Calculations on wurtzite GaN with Li on 12.5% of the cation sites and Ta on 12.5% of the cation sites (stress-free, one quasi-random Ga36Li6Ta6N48 cell, single domain) with DFT (LDA) (remark: not checked against measurements; the gap is narrow, which makes responses unsure; functionals disagree widely) yield an e33 piezoelectric coefficient of -0.08 C/m2. With PBE0-D3(BJ)//ωB97X-D3(BJ), we obtain for the gas-phase dissociative ionization e⁻ + ZnEt(OSiMe3) → ZnEt + OSiMe3⁺ (rearranged) + 2 e⁻ (remark: not checked against measurements) a 0 K thermochemical threshold energy of 10.39 eV. Calculations on an O atom (bonded to 1 In and 3 Zn; 3.12 Å from the defect) at an O vacancy holding two H (charge +2; as one H on metal and a hydroxyl; the missing O was bonded to 3 Zn; nearest metals Zn at 1.8 Å, Zn at 2.2 Å, Zn at 2.5 Å, Zn at 3.2 Å and In at 3.7 Å) in a-InGaZnO4 cooled at a rate of 270 × 10¹² K/s with HSE06 on r2SCAN geometries (remark: such values missed their lab check; a learned potential made the glass) yield a ¹⁷O QCC (C_Q) of 0.63 MHz. With rev-vdW-DF2, we obtain for the reaction W(C2H5)Cl4* → WCl4* + C2H5* on W(110) (remark: this method missed its lab check; only an estimate, as no saddle converged) an activation barrier relative to the adsorbed reactant of 0.39 eV. Calculations on the reaction P-O + HF → P-F + H-O of one molecule with one P-O bond in amorphous phosphosilicate with a 1:8 phosphorus-to-silicon atom ratio (represented by Si32P4O74) (single site picked for low TS energy, d(P–O) = 1.58 Å, attacked P coordination 4 O, leaving O coordination 1 P + 1 Si, ∠P–O–Si = 137°) with r2SCAN+rVV10 (remark: the glass is a bond-switching model) yield a calculated supercell bandgap at the Γ point prior to insertion of the molecule of 5.94 eV, a calculated cell bandgap at the Γ point with the molecule adjacent, prior to reaction of 5.92 eV and a calculated zone-centre energy gap of the cell at the product geometry of 6.00 eV. Calculations on the reaction SiMe3Cl → SiMe3* + Cl* (SiMe3Cl = chlorotrimethylsilane) on amorphous HfO2 with 6.7 OH per nm² (1.19 nm² cell, gas at 10 Pa) with transition-state theory on HSE06-D3(BJ)//r2SCAN+rVV10 (remark: r2SCAN+rVV10 missed its lab check on sticking probabilities; a lower path may exist; one patch of a glass that a learned potential made; with estimated vibrations) yield a log10 of the forward rate constant from the adsorbed state (s⁻¹) at 250 °C of 1.6. With transition-state theory on r2SCAN+rVV10, we obtain for the reaction Ge-H* + Ru(tmm)(CO)3 → Ge-Ru(CO)3(tmm·H)* (Ru(tmm)(CO)3 = tricarbonyl(trimethylenemethane)ruthenium) on H-terminated Si0.5Ge0.5(100)-(2×1) (one H per dimer atom) (1.22 nm² surface unit cell, gas-phase pressure of 10 Pa) (remark: this method missed its lab check on sticking probabilities; from a constrained structure, not a true saddle; one random arrangement of the alloy; with estimated vibrations) a log10 of net reaction events per site per second at 150 °C, disregarding competing reactions of -13.4, a log10 of net reaction events per site per second at 250 °C, disregarding competing reactions of -11.0, a log10 of net reaction events per site per second at 350 °C, disregarding competing reactions of -9.3 and a log10 of net reaction events per site per second at 450 °C, disregarding competing reactions of -8.2. Calculations on single Au atom on freestanding monolayer 1H-WSe2 with a V_W defect with RPBE on r2SCAN+rVV10 geometries (remark: the same calculation in r2SCAN+rVV10 missed its lab check) yield a binding energy at the most stable site, relative to the free atom (positive = bound) of 2.11 eV, a ΔE_TS for atom permeation, referenced to the gas-phase atom of -2.07 eV, an energy relative to an adatom on the pristine sheet at its deepest site of -1.86 eV and an E_TS for penetration vs. adatom on the pristine sheet of -1.82 eV. With DD-PBE0 on HSE06 geometries, we obtain for the Mg(Sn) defect in rutile SnO2 (charge -1, spin 1/2, about Cs symmetry, nucleus: Mg with 6 O at 2.02 to 2.20 Å, part of the defect, 2.2 Å from the atom with the most spin) a C_Q(²⁵Mg) of 4.90 MHz and a N↑ − N↓ in the atom's Voronoi cell of -0.004 electrons. With ωB97M-V//ωB97X-D3(BJ), we obtain for the gas-phase dissociation Ti(C5Me5)(OMe)3⁻ → Ti(OMe)3⁻ + C5Me5 (remark: not checked against measurements) a dissociation energy at 0 K of 3.36 eV. With DD-PBE0 on HSE06 geometries, we obtain for the O(C) defect in 4H-SiC (4H polytype, charge +1, spin 1/2, on the hexagonal site of C, about Cs symmetry, nucleus: O with 3 Si at 1.83 to 1.85 Å, part of the defect, 2.6 Å from the atom with the most spin) an isotropic hyperfine parameter a for ¹⁷O of -199 MHz, an axial component of the ¹⁷O hyperfine tensor, (A∥ − A_iso)/2 of -7.97 MHz, an electric quadrupole interaction constant eQV_zz/h of O-17 of 5.93 MHz and a N↑ − N↓ in the atom's Voronoi cell of 0.104 electrons. With rev-vdW-DF2, we obtain for the band of the symmetric Ge-H stretch of GeH3 bonded to Ge (one mode per cell) at the reacting site after the step GeH4(g) → GeH3* + H* (at neighbouring atoms of two dimers in one row (bare Ge and bare Ge)) on clean Si(001)-2×1 (2.4 nm² cell) (remark: the product may have lower forms) a mean internuclear distance r of the bonds taking part in the stretch of 1.541 Å. With DFT (r2SCAN), we obtain for interstitial Ru in amorphous Al3O3N (in the 0 charge state, mean over the most stable site of each cell) (remark: this method missed its lab check; a learned potential made the glass) a nearest-neighbour distance from Ru of 2.12 Å. Calculations on *CH3CH2CH3 → *CH3CH2CH2 + *H on the Al/Ir-terminated IrAl(110) facet with harmonic transition-state theory on RPBE//rev-vdW-DF2 yield a log10 of the reverse rate constant in s⁻¹ at 300 °C, per site at unit coverages of 7.9 and a log10 of the reaction probability per gas-surface collision at 300 °C of -11.4. Calculations on the gas-phase abstraction Cu(iPr-amd) + H → Cu(CH3CH(CH3)NC(CH3)NC(CH3)CH3) + H2 (iPr-amd: N,N'-diisopropylacetamidinate) with r2SCAN-D4//ωB97X-D3(BJ) (remark: the same calculation in ωB97M-V missed its lab check on transition metals' reaction enthalpies) yield a reaction enthalpy ΔH_r (298 K) of -137.2 kJ mol⁻¹. Calculations on a free pair of neutral tin and iodine atoms (lowest-energy electronic state found) with scalar-relativistic r2SCAN yield a highest occupied molecular orbital energy at a separation of 0.8 Å of -3.00 eV, a highest occupied molecular orbital energy at a separation of 0.9 Å of -2.24 eV, a highest occupied molecular orbital energy at a separation of 1 Å of -2.19 eV, a highest occupied molecular orbital energy at a separation of 1.1 Å of -2.38 eV, a highest occupied molecular orbital energy at a separation of 1.2 Å of -2.56 eV and a highest occupied molecular orbital energy at a separation of 1.3 Å of -2.72 eV. Calculations on an H atom (neighbours In at 1.80 Å (which has 4 O), In at 2.10 Å (5 O); nearest O at 2.54 and 2.78 Å) at an O vacancy holding two H (charge 0; as two H on metals; the missing O was bonded to 2 In and 1 Zn; nearest metals Zn at 1.9 Å, In at 2.0 Å, In at 2.1 Å, In at 3.1 Å and In at 3.4 Å) in amorphous In-Zn-O with In:Zn = 1:1 with DFT (r2SCAN) (remark: such values missed their lab check, which had only other elements; a learned potential made the glass; includes a lasting rearrangement of the glass) yield a quadrupolar coupling C_Q(²H) of 0.063 MHz and a quadrupole asymmetry parameter η of 0.08. Calculations on yttrium-doped ZrO2 in the polar Pca2_1 phase, Y on 6.25% of cation sites with compensating V_O on 1.56% of O sites (film orientation (111), 0% biaxial strain, Zr30Y2O63 simulation cell, one quasi-random structure) with DFT (LDA) (remark: not checked against measurements) yield a unit-cell edge length a of 5.215 Å, a b-axis lattice parameter of 5.033 Å and a c lattice parameter of 5.066 Å. With ωB97M-V/SMD//B3LYP-D4, we obtain for the third transition state in the aqueous cleavage of the Si-O bond of SiF3-OSi(OH)3 (a cluster model of SiO2) by NH2OH (by its O) (3 further explicit waters, etchant at 1 mol/L, associative path; at this point: Si-O breaks and 2 H transfers) a bond order (Wiberg) of the Si–O linkage to the departing fragment of 0.39, a partial charge on the central Si from IAO population analysis of 1.93 e and an IAO partial charge of the leaving oxygen atom of -0.90 e. Calculations on the gas-phase dissociative electron attachment e⁻ + Ru(OMe) → Ru⁻ + OCH3 with r2SCAN-D4//ωB97X-D3(BJ) (remark: not checked against measurements; an atom's spin-orbit lowering may be too small) yield a 0 K thermochemical threshold energy of 1.97 eV. With DFT (r2SCAN), we obtain for an O atom (of a hydroxyl; neighbours In at 2.14 Å (which has 6 O), In at 2.19 Å (6 O); H at 0.979 Å; 0.98 Å from the defect) at interstitial H (charge -1; as a hydroxyl; nearest metals Zn at 2.2 Å, In at 2.4 Å, In at 2.6 Å, In at 2.7 Å and Ga at 3.0 Å) in amorphous In-Ga-Zn oxide (In:Ga:Zn = 3:1:2) (remark: not checked against measurements; a learned potential made the glass; metals trap two of the electrons, and in HSE06 such forms are almost never as stable as charge +1; without the cell's charged background, about 0.2 eV higher per unit of positive charge; with the core hole its sign may differ) an initial-state chemical shift of the O 1s binding energy from its mean in the defect-free film of 0.13 eV and a defect-induced initial-state shift in the O 1s binding energy of the same atom of 0.01 eV. Calculations on a Cl atom (in Cl2In; bonded to In, and to Ir of the surface) of reacted InCl3 (split into Cl2In (on Ir) and Cl (on Ir)) on pristine iridium (111) substrate (surface coverage 0.98 nm⁻²) with RPBE ΔSCF on r2SCAN+rVV10 geometries (remark: not checked against measurements; other products may be lower) yield a Cl 2p3/2 CLS vs. In-bonded Cl in gas-phase InCl3 (WF of the adsorbate-free surface added) of -2.71 eV. Calculations on dissociative electron capture by gaseous SnHF2 to give SnF2 + H⁻ with CCSD(T)//ωB97X-D3(BJ) (remark: not checked against measurements) yield a 0 K thermochemical threshold energy of 0.05 eV. Calculations on one Mo interstitial in hydrogenated amorphous silicon carbide, a-SiC:H, at 42% H (q = 0 e, averaged over the simulation cells) with DD-PBE0 on r2SCAN geometries (remark: not checked against measurements; the glass is a bond-switching model; a saddle is unconfirmed; a lower path may be missing) yield a barrier for 10 Å migration out of its deepest site of 4.00 eV. Calculations on a Si atom (in a molecule with no bond to the surface; bonded to N and 3 C) of intact adsorbed SiMe3(NEt2) on OH-terminated amorphous SiO2 (4.1 OH nm⁻²) (surface coverage 0.69 nm⁻²) with PBEsol ΔSCF on r2SCAN+rVV10 geometries (remark: its lab check passed, but had no case like this; one small patch, and a learned potential made the glass; the surface is metastable, as it has a lower form; at best metastable, as a reacted form is lower) yield a Si 2p3/2 core-level binding energy (CLBE, from the surface's pre-adsorption vacuum level, aligned to one measured peak) of 106.02 eV and a Si 2p3/2 chemical shift referenced to the substrate's own Si 2p3/2 line of -2.57 eV. With RPA on r2SCAN's orbitals, we obtain for interstitial Na in amorphous Ta2O5 (q = +1 e, averaged over the simulation cells) (remark: not checked against measurements; a learned potential made the glass; from 1 of 3 cells) a shift relative to r2SCAN in the migration barrier over 10 Å from the lowest site of 0.02 eV. Calculations on AlH3Br(a) → AlH3(a) + Br(a) on the Mo(110) facet with optB88-vdW//rev-vdW-DF2 (remark: the same calculation in rev-vdW-DF2 missed its lab check; a bond is so stretched that an adsorbate may be little more than its pieces; no saddle, as the path falls straight to the products; further bonds break past the saddle) yield a maximum energy along the proposed reaction path, relative to the adsorbed reactant of 0.12 eV. Calculations on the gas-phase reaction AlH2(Me-amd) → AlH2(CH3) + CH3NCNCH3 (Me-amd: N,N'-dimethylacetamidinate) with transition-state theory on r2SCAN-D4//PBE0-D3(BJ) with Lindemann falloff (remark: the same calculation in ωB97M-V missed its lab check on main-group rates; the saddle lies below the separated products; a bond opens before this saddle, over an unknown barrier) yield a decadic logarithm of the maximum rate coefficient in s⁻¹ at 300 °C in 100 Pa of N2 of -7.8. Calculations on the 180° domain wall on the (10-10) plane in wurtzite Al0.574Mg0.213Hf0.213N (IDB* (zigzag) domain wall, one random supercell of 216 sites, no configurational averaging) with r2SCAN+rVV10 yield a l_av(Al), domain interior of 1.912 Å, a l_av(Mg), domain interior of 2.084 Å, a l_av(Hf), domain interior of 2.063 Å, an average length of the bonds formed by Al at the domain boundary of 1.909 Å, an average length of the bonds formed by Mg at the domain boundary of 2.091 Å and an average length of the bonds formed by Hf at the domain boundary of 2.048 Å. With r2SCAN ΔSCF on r2SCAN+rVV10 geometries, we obtain for an O atom (bonded to H and C) of intact adsorbed EtCOOH on bare α-Al2O3(0001) (coverage 0.73 per nm²) (remark: at best metastable, as a reacted form is lower; less sure, as electrons probably drifted into a level that the hole pulls down) an O 1s core-level binding energy (CLBE, from the surface's pre-adsorption vacuum level, aligned to one measured peak) of 541.04 eV, an O 1s chemical shift referenced to the substrate's own O 1s line of 5.70 eV and an O 1s final-state shift vs. the substrate line of 1.30 eV. With transition-state theory on optB88-vdW//r2SCAN+rVV10 (no better than guessing on published processes), we obtain for the initial uptake of HfCl4 after the inhibitor (dimethylamino)trimethylsilane (100 Pa; a layer with a one-molecule gap in each cell wherever it stays) on Cl-Si(100) (2×1, singly terminated dimer atoms) relative to a-SiO2 at a surface OH coverage of 4.1 nm⁻² (10 Pa precursor partial pressure) (remark: r2SCAN+rVV10 missed its lab check on sticking probabilities; first steps on ideal surfaces, not a film's selectivity; one patch of a glass that a learned potential made; the limits are for a further step that takes 1 s or no time; the slab has a lower form; this approach missed its lab check on selectivity; uptake on Cl-terminated Si is rough; uptake on SiO2 may be too high) a lower bound on log10 of the ratio of the uptake rate on Cl-terminated Si to that on SiO2 at 150 °C of -37.1, a lower bound on log10 of the ratio of the uptake rate on Cl-terminated Si to that on SiO2 at 250 °C of -32.4, an upper limit of log10 selectivity (ratio of uptake rates) for Cl-terminated Si over SiO2 at 150 °C of -27.1 and an upper limit of log10 selectivity (ratio of uptake rates) for Cl-terminated Si over SiO2 at 250 °C of -22.2. Calculations on TiO2 anatase ((101)-oriented film under -3% biaxial strain, space group C2/m, axes of the ideal anatase cell, single domain, 0 K, constant strain) with DFT (LDA) (remark: the same calculation in r2SCAN+rVV10 missed its lab check) yield an orientationally averaged static dielectric constant of 37.4, an out-of-plane static κ of 55.2, an a-axis static dielectric constant of 53.6, a static dielectric constant along b of 34.5 and a static dielectric constant along c of 24.0.